Formula, Space group, System, Theory, Remark, Result
CsRbCaCl4, -, "slab model of the (100) surface, about 8 Å thick, with Ba for the outermost Ca", HSE06, -, EA 1.38 eV
Sc4ZrNi5, "P4/mmm, no. 123", -, r2SCAN, -, unit-cell edge length a 3.147 Å; unit-cell parameter c 15.94 Å; volumetric mass density 5.936 g/cm³; mean distance to the closest neighbouring atom 2.721 Å; minimum interatomic distance 2.707 Å
Heusler NbNi2Sn, -, "neutral missing Nb atom, 32-atom cell", OFR2, doubtful, D(E) averaged from about 0.4 eV below to about 0.4 eV above E_F 0.578 states/eV per atom
ZrSe5, "Cmcm, no. 63", -, optB88-vdW, -, enthalpy of formation -0.73 eV per atom
GaAl5As3Sb3, "Pm, no. 6", "neutral missing Sb atom (site 2 of 3), 24-atom cell, from the pure elements", r2SCAN, -, E_form 3.50 eV
Ca2ZnGa3Al4, "P-4m2, no. 115", "neutral missing Ga atom (4-fold site), 30-atom cell", PBEsol, -, D(E) averaged from about 0.4 eV below to about 0.4 eV above E_F 0.322 states/eV per atom
VSe (vanadium monoselenide), "Cmcm, no. 63", "substitutional Ta impurity at the vanadium site, 1 in 16", r2SCAN, -, ΔE_sub 2.06 eV
La2Y3, "R-3m, no. 166", -, vdW-DF-cx, doubtful: it includes the strain energy of another functional's geometry, enthalpy of formation 0.03 eV per atom